BiSbClF$_{7}$ (P$\bar{1}$) was studied in HSE06, where its calculated band gap E$_{g}$ equals 5.15 eV.
WZn$_{3}$As$_{4}$ (I$\bar{4}$2m) was studied in r²SCAN+rVV10, where its calculated band gap E$_{g}$ equals 0.00 eV.
Within r²SCANh, Mg$_{2}$Zn$_{9}$GaSe$_{12}$ (Pm) is found to have a calculated band gap E$_{g}$ of 0.98 eV.
Within r²SCANh, Li$_{2}$FeAlO$_{4}$ (C222$_{1}$) is found to have a calculated band gap E$_{g}$ of 4.20 eV.
Within PBEsol, Ba4Cu5Ag (Amm2) is found to have a calculated band gap E$_{g}$ of 0.00 eV.
Zr$_{2}$Al$_{4}$C$_{5}$ (R$\bar{3}$m) was studied in HSE06, where its calculated band gap E$_{g}$ equals 0.00 eV.
Rb$_{2}$AsI$_{5}$ (I4mm) was studied in HSE06, where its calculated band gap E$_{g}$ equals 2.61 eV.
Within HSE06 with spin-orbit coupling, Zn$_{3}$BeTe$_{4}$ (Pmn2$_{1}$) is found to have a calculated band gap E$_{g}$ of 2.32 eV.
Within r2SCAN, LiAl$_{3}$ON$_{3}$H (C2/m) is found to have a calculated band gap E$_{g}$ of 4.54 eV.
KC2PO4N4H6 (Fdd2) was studied in DD-RSH-CAM, where its calculated band gap E$_{g}$ equals 9.49 eV.
Within HSE06, Cd8SnSi3O16 (C222) is found to have a calculated band gap E$_{g}$ of 2.72 eV.
Within HSE06, Li$_{3}$In$_{4}$N$_{4}$ (R3m) is found to have a calculated band gap E$_{g}$ of 1.06 eV.
Within HSE06+D3, Cu$_{2}$InAlTe$_{4}$ (I$\bar{4}$2m) is found to have a calculated band gap E$_{g}$ of 1.31 eV.
Ag2CdSiO4 (Pc) was studied in r2SCAN, where its calculated band gap E$_{g}$ equals 0.60 eV.
Experiment gives Zn2SiO4 (R-3) a band gap of 5.4 eV (willemite). zinc silicate (R$\bar{3}$) was studied in HSE06, where its calculated band gap E$_{g}$ equals 4.82 eV.
Within HSE06, CuHg2Be2InTe6 (C2) is found to have a calculated band gap E$_{g}$ of 1.50 eV.